vdW-DF-cx predicts that TaMo3S7Te [Cm] ((100) in-plane biaxial strain of -1%) (remark: doubtful) has a density of states within about 0.4 eV of the Fermi level of 0.274 states/eV per atom. LDA gives ZnScGaC2 [P-4m2] a calculated band gap of 0.0 eV. GGA-PBE gives Pb2FeTaO6 [Pmm2] (remark: not the ground state) a volume of 13 Å³/atom. r²SCAN gives cubic HfO2 [Fm-3m] (remark: doubtful: it includes the strain energy of another functional's geometry) a formation energy of -3.7 eV/atom. As measured, HfO2 (phase not stated) has a formation enthalpy of -1113.7 kJ/mol.